Task: estimate the DFT (r2SCAN) result for Ca3LaSi8 (P-4m2, No. 115).
Answer: ρλ along the worst axis 57.6 ×10⁻¹⁶ Ω m²

Q: What does DFT (r2SCAN) give for V2W4Mo (P1, No. 1)?
A: The ρλ along the worst axis is 10.7 ×10⁻¹⁶ Ω m².